1. C$_{8}$Ta$_{5}$Zr$_{3}$ (space group C2/m), neutral vacant zirconium site (Va$_{\mathrm{Zr}}$) (site 2 of 2), 48-atom cell: HSE06 density of states within about 0.4 eV of the Fermi level 0.212 states/eV per atom
2. (001) Al$_{2}$CNb$_{3}$ surface (space group P4$_{1}$32), 5.3 Å film: r2SCAN+rVV10 surface energy 2.96 J/m2
3. CMo$_{2}$N$_{3}$Ti$_{2}$ (space group P3m1), niobium-on-titanium substitution (Nb$_{\mathrm{Ti}}$) (next to 3 C and 3 N), 1 in 8: PBEsol+DMFT largest lasting moment of a d shell in the paramagnet 0.192 μB, largest instantaneous moment of a d shell 1.692 μB
4. Na$_{4}$O$_{5}$U (space group I4/m), vanadium-on-uranium substitution, 1 in 4: r2SCAN substitution energy 6.15 eV
5. tin monoarsenide, (110) surface slab, about 12 Å thick: WC computed band gap 0.00 eV
6. (11$\bar{2}$0) ordered Ba$_{0.5}$Sr$_{0.5}$O surface (space group P$\bar{6}$m2), 9.1 Å film: r2SCAN+D3(BJ) electron affinity 0.87 eV
7. fluorite-type AuIn$_{2}$, tungsten-on-gold substitution (W$_{\mathrm{Au}}$), 1 in 8: HSE06 density of states within about 0.4 eV of the Fermi level 0.329 states/eV per atom
8. As$_{2}$Nb$_{5}$Si (space group C2/c), neutral niobium-on-arsenic antisite (Nb$_{\mathrm{As}}$), 32-atom cell, from the pure elements: r2SCAN+D3(BJ)-ATM defect formation energy 2.75 eV
9. (010) SiV$_{5}$ surface (space group Cmmm), 12.2 Å film: optB88-vdW work function 4.66 eV
10. GaSe$_{2}$ (space group P$\bar{1}$): HISS computed smallest direct gap 1.695 eV
11. (001) InNb$_{4}$Se$_{4}$Te$_{4}$ surface (space group F$\bar{4}$3m), 16.5 Å film: PET-MAD-S 1.6 (machine-learned potential) surface energy 0.17 J/m2
12. (11$\bar{2}$0) ordered Ga$_{0.5}$Al$_{1.5}$NP surface (space group P3m1), 5.2 Å film: GAM electron affinity 3.95 eV
13. In4AlP2As3 (space group Imm2), Si substituting for P (next to 4 In), 1 in 6: HSE06 computed widest gap near the Fermi level 0.943 eV, computed gap between filled and empty levels 0.000 eV
14. BPt$_{2}$ (space group P6$_{3}$/mmc), beryllium-on-platinum substitution (Be$_{\mathrm{Pt}}$), 1 in 16: SOGGA density of states within about 0.4 eV of the Fermi level 0.440 states/eV per atom
15. (110) CoCr$_{2}$Te$_{4}$ surface (space group C2/m), 11.2 Å film: r2SCAN mean distance to the nearest neighbour 2.639 Å, distance between the film's outermost nuclei 10.36 Å, shortest distance between two atoms 2.572 Å
16. (11$\bar{2}$0) Cu$_{2}$GaNiSc$_{4}$ surface (space group R$\bar{3}$m), 4.5 Å film: PBEsol surface energy 1.38 J/m2
17. (110) Al$_{5}$Co$_{4}$Ta surface (space group P4/mmm), 8.0 Å film: mBEEF density of states within about 0.2 eV of the Fermi level 0.673 states/eV per atom
18. S$_{4}$SnZr, neutral tin-on-zirconium antisite (Sn$_{\mathrm{Zr}}$) in a sheet, 36-atom cell: HSE12s ionization energy 7.44 eV
19. RuPt6Pd (space group P4/mmm), Co substituting for Pd, 1 in 4: HSE06 spin polarisation near the Fermi level -8.25 %, largest spin moment on one atom 2.588 μB
20. h-yttrium indate, thallium-on-indium substitution (Tl$_{\mathrm{In}}$), 1 in 6: optB88-vdW (remark: doubtful: it includes the strain energy of another functional's geometry) substitution energy 2.41 eV
21. La3NiInS7 (space group P63): HSE06 net spin moment of the cell 4 μB, largest spin moment on one atom 1.556 μB
22. ordered W$_{0.5}$Mo$_{0.5}$Se$_{0.5}$Te$_{1.5}$, neutral molybdenum-on-tungsten antisite (Mo$_{\mathrm{W}}$) in a sheet, 36-atom cell: HSE06 (remark: doubtful) ionization energy 5.43 eV
23. CrRu2 (space group Pnma), (100) surface, 5.1 Å film: TM (remark: doubtful: it includes the strain energy of another functional's geometry) surface energy 3.50 J/m2
24. Au$_{2}$Ba$_{5}$Ga (space group Fmmm), silver-on-gold substitution (Ag$_{\mathrm{Au}}$), 1 in 8: HSE06 (remark: doubtful: it includes the strain energy of another functional's geometry) substitution energy 0.96 eV